Computed values

Cr3GaC2 (space group P63/mmc) | HSE (remark: doubtful) | E_form: 0.1 eV per atom
W2RuB2 (space group P4/mbm, tetragonal) | MS-B86bl (remark: doubtful: it includes the strain energy of another functional's geometry) | E_form: -0.2 eV per atom
AgCuIn4 (space group C2/m, monoclinic) | GGA-PBEsol (remark: doubtful: it relaxed to a cell whose proportions differ from the given one's by over 8%) | E_form: 0.0 eV per atom
ZrNbIr10 (space group C2/m, monoclinic) | LDA (remark: doubtful: it includes the strain energy of another functional's geometry) | E_form: -0.4 eV per atom
CuPo (space group F-43m, cubic) | HSE | E_form: 0.1 eV per atom
Be2SnPbSb4 (space group I-4, tetragonal) | r²SCAN | E_form: 0.0 eV per atom
Cd3Zn3S2Te4 (space group P3m1, trigonal) | PET-OMat-S (machine-learned potential) | E_form: -0.5 eV per atom
In5AsSb4 (space group R-3m, rhombohedral) | TM (remark: doubtful: it includes the strain energy of another functional's geometry) | E_form: 0.0 eV per atom
C3H3ClN2O3 (space group P21/m, monoclinic) | rVV10 | E_form: -0.2 eV per atom
Rb2Sc2Bi2S (space group I4/mmm, tetragonal) | GGA-PBEsol | E_form: -1.0 eV per atom
In2BP2As (space group Cm, monoclinic) | GGA-PBEsol | E_form: 0.0 eV per atom
Au2InBi3 (space group P4/mmm, tetragonal) | r²SCAN | E_form: 0.1 eV per atom
InSnBi (space group I4mm) | r²SCAN | E_form: 0.2 eV per atom
KSnH (space group P21/m, monoclinic) | AM05 (remark: doubtful: it includes the strain energy of another functional's geometry) | E_form: -0.2 eV per atom
Cu2Ga4AsPSe4 (space group C222, orthorhombic) | r²SCAN | E_form: -0.5 eV per atom
Mn4FeAl2O (space group P-3m1, trigonal) | GGA-PBEsol | E_form: -0.3 eV per atom
TaHf2S3Se3 (space group Cm, monoclinic) | vdW-DF-C09 (remark: doubtful: it includes the strain energy of another functional's geometry) | E_form: -1.4 eV per atom
C5H5Br3GaN (space group P21/c, monoclinic) | r2SCAN+D3(BJ) | E_form: -0.4 eV per atom
Na3VSe4 (space group Immm, orthorhombic) | GGA-PBEsol | E_form: -0.7 eV per atom
PbZn4S3Se2 (space group C2/m) | GGA-PBEsol | E_form: -0.5 eV per atom
W2Pd2AgAu (space group Imma, orthorhombic) | r²SCAN | E_form: 0.0 eV per atom
Zn3Hg5Se4Te4 (space group P3m1, trigonal), Cm ordering, 50% unlike pairs | PET-MAD-S 1.6 (machine-learned potential) | E_form: -0.4 eV per atom
CdSr2MnO5 (space group Immm, orthorhombic) | GGA-PBEsol (remark: not the ground state) | E_form: -2.0 eV per atom
InGa3AsSb3 (space group Amm2, orthorhombic) | GGA-PBEsol | E_form: -0.1 eV per atom
AgCdPS4 (space group I-4, tetragonal) | GGA-PBEsol | E_form: -0.3 eV per atom
AuC6F5 (space group Cmcm, orthorhombic) | PET-MAD-S 1.6+D3(BJ) (machine-learned potential) | E_form: -0.7 eV per atom
TiCoCu (space group Cmcm, orthorhombic) | RPA@PBEsol (remark: doubtful: it includes the strain energy of another functional's geometry) | E_form: -0.2 eV per atom
Rh8AgAu (space group P2/m, monoclinic) | r2SCAN+SOC | E_form: 0.1 eV per atom
HfSi3C4 (space group P-43m, cubic), Imm2 ordering, 50% unlike pairs | RPA@r2SCAN | E_form: -0.1 eV per atom
LiFeS2 (space group I-42d, tetragonal) | HSE | E_form: -1.0 eV per atom
Na3ReO4 (space group Imm2) | HSE (remark: doubtful: it includes the strain energy of another functional's geometry) | E_form: -1.5 eV per atom
In6NP4As (space group P3m1) | TM | E_form: 0.0 eV per atom